Task: estimate the r2SCAN meta-GGA result for VPtSi in Pnma.
Answer: electron occupation of the 3d subshell per vanadium atom 3.9, occupied V 3d band centre relative to the VBM -1.75 eV, electron occupation of the 5d subshell per platinum atom 8.9, occupied Pt 5d band centre relative to the VBM -4.93 eV, electron occupation of the 3p subshell per silicon atom 3.1 and occupied Si 3p band centre relative to the VBM -4.62 eV

Q: What does r2SCAN+U+rVV10 give for trigonal K3MgMn2Cl9 in P-3m1, #164?
A: The electron occupation of the 3p subshell per potassium atom is 6.0, the occupied K 3p band centre relative to the VBM is -12.11 eV, the electron occupation of the 3d subshell per manganese atom is 5.2, the occupied Mn 3d band centre relative to the VBM is -2.45 eV, the electron occupation of the 3p subshell per chlorine atom is 5.7 and the occupied Cl 3p band centre relative to the VBM is -1.93 eV.

Task: estimate the r2SCAN meta-GGA result for orthorhombic CuPu3S6 in Cmc2_1, #36.
Answer: electron occupation of the 3d subshell per copper atom 9.6, occupied Cu 3d band centre relative to EF -2.14 eV, electron occupation of the 6d subshell per plutonium atom 2.2, electron occupation of the 5f subshell per plutonium atom 5.1, occupied Pu 5f band centre relative to EF -1.56 eV and electron occupation of the 3p subshell per sulfur atom 4.5

Q: What does r2SCAN+rVV10 give for cubic Sr6In2NF in Fm-3m, #225?
A: The electron occupation of the 5s subshell per indium atom is 1.6, the occupied In 5s band centre relative to EF is -4.93 eV, the electron occupation of the 5p subshell per indium atom is 3.5, the occupied In 5p band centre relative to EF is -0.78 eV, the electron occupation of the 2p subshell per nitrogen atom is 4.9 and the occupied N 2p band centre relative to EF is -2.27 eV.

Task: estimate the r2SCAN meta-GGA result for rhombohedral La2Pd2Cu15 in R-3m, #166.
Answer: electron occupation of the 5d subshell per lanthanum atom 2.4, occupied La 5d band centre relative to EF -3.02 eV, electron occupation of the 4f subshell per lanthanum atom 0.2, occupied La 4f band centre relative to EF -2.38 eV, electron occupation of the 4d subshell per palladium atom 9.4 and occupied Pd 4d band centre relative to EF -3.20 eV

Task: estimate the r2SCAN meta-GGA result for tetragonal Sr8Rh3TaO16 in I-4, #82.
Answer: electron occupation of the 4d subshell per rhodium atom 7.0, occupied Rh 4d band centre relative to EF -3.15 eV, electron occupation of the 5d subshell per tantalum atom 2.5, occupied Ta 5d band centre relative to EF -5.13 eV, electron occupation of the 2p subshell per oxygen atom 5.1 and occupied O 2p band centre relative to EF -3.17 eV

Q: What does r2SCAN meta-GGA give for ScTiB4 in P6/mmm?
A: The electron occupation of the 3d subshell per scandium atom is 1.9, the occupied Sc 3d band centre relative to EF is -2.48 eV, the electron occupation of the 3d subshell per titanium atom is 2.8, the occupied Ti 3d band centre relative to EF is -2.74 eV, the electron occupation of the 2p subshell per boron atom is 2.6 and the occupied B 2p band centre relative to EF is -4.19 eV.

Q: What does r2SCAN+rVV10 give for AlSnSe in R-3m?
A: The electron occupation of the 3p subshell per aluminum atom is 1.6, the electron occupation of the 5s subshell per tin atom is 1.3, the occupied Sn 5s band centre relative to EF is -8.41 eV, the electron occupation of the 5p subshell per tin atom is 2.8, the occupied Sn 5p band centre relative to EF is -3.50 eV and the electron occupation of the 4p subshell per selenium atom is 4.5.

Q: What does r2SCAN meta-GGA give for orthorhombic YNbC2 in Pnma, #62?
A: The electron occupation of the 4d subshell per yttrium atom is 1.9, the electron occupation of the 4d subshell per niobium atom is 3.8, the electron occupation of the 2p subshell per carbon atom is 3.2 and the occupied C 2p band centre relative to EF is -2.81 eV.

Task: estimate the r2SCAN meta-GGA result for orthorhombic BaRh5Si3 in Cmcm, #63.
Answer: electron occupation of the 5p subshell per barium atom 6.0, occupied Ba 5p band centre relative to EF -12.89 eV, electron occupation of the 4d subshell per rhodium atom 8.4, occupied Rh 4d band centre relative to EF -2.66 eV, electron occupation of the 3p subshell per silicon atom 2.7 and occupied Si 3p band centre relative to EF -3.68 eV

Task: estimate the r2SCAN meta-GGA result for LuAg6O8Cl in Fm-3m.
Answer: electron occupation of the 4d subshell per silver atom 9.3, occupied Ag 4d band centre relative to EF -4.17 eV, electron occupation of the 5d subshell per lutetium atom 1.1, occupied Lu 5d band centre relative to EF -4.51 eV, electron occupation of the 4f subshell per lutetium atom 14 and occupied Lu 4f band centre relative to EF -3.24 eV

Task: estimate the r2SCAN+rVV10 result for KHgCdCl5 in C2/c.
Answer: electron occupation of the 3p subshell per potassium atom 6.0, occupied K 3p band centre relative to the VBM -11.44 eV, electron occupation of the 5d subshell per mercury atom 10, occupied Hg 5d band centre relative to the VBM -5.15 eV, electron occupation of the 4d subshell per cadmium atom 10 and occupied Cd 4d band centre relative to the VBM -6.57 eV

Q: What does r2SCAN meta-GGA give for orthorhombic Sc2Ru5P3 in Cmc2_1, #36?
A: The electron occupation of the 3d subshell per scandium atom is 1.9, the occupied Sc 3d band centre relative to EF is -2.46 eV, the electron occupation of the 4d subshell per ruthenium atom is 7.4, the occupied Ru 4d band centre relative to EF is -2.76 eV, the electron occupation of the 3p subshell per phosphorus atom is 3.4 and the occupied P 3p band centre relative to EF is -5.26 eV.

Task: estimate the r2SCAN meta-GGA result for orthorhombic La2Pd5Zn5 in Pmmm, #47.
Answer: electron occupation of the 5d subshell per lanthanum atom 2.3, occupied La 5d band centre relative to EF -2.57 eV, electron occupation of the 4f subshell per lanthanum atom 0.2, occupied La 4f band centre relative to EF -2.43 eV, electron occupation of the 4d subshell per palladium atom 9.4 and occupied Pd 4d band centre relative to EF -3.20 eV

Q: What does r2SCAN+rVV10 give for monoclinic C6H18Cl4P2Re in P2_1/c, #14?
A: The electron occupation of the 5d subshell per rhenium atom is 5.2, the occupied Re 5d band centre relative to the VBM is -2.90 eV, the electron occupation of the 2p subshell per carbon atom is 3.6, the occupied C 2p band centre relative to the VBM is -5.10 eV, the electron occupation of the 3p subshell per phosphorus atom is 2.9 and the electron occupation of the 1s subshell per hydrogen atom is 0.6.

Q: What does r2SCAN meta-GGA give for monoclinic HfCoP in P2_1/m, #11?
A: The electron occupation of the 5d subshell per hafnium atom is 3.3, the occupied Hf 5d band centre relative to EF is -3.63 eV, the electron occupation of the 3d subshell per cobalt atom is 8.0, the occupied Co 3d band centre relative to EF is -2.09 eV, the electron occupation of the 3p subshell per phosphorus atom is 3.7 and the occupied P 3p band centre relative to EF is -5.43 eV.